Calculated properties

| Compound | System | Functional | Remark | Overall energy of reaction per atom etched [eV] |
|---|---|---|---|---|
| a-AlOF | reaction Al* + 3 F* + 2 SiH4(g) → Al vacancy + AlH2F(g) + 2 SiH3F(g) at a top Al atom (originally bonded to 4 F and 2 O), reconstructed surface, 1.39 nm² cell | rev-vdW-DF2//r2SCAN+rVV10 | r2SCAN+rVV10 missed its lab check on which materials etch; one site of one small amorphous model | 5.75 |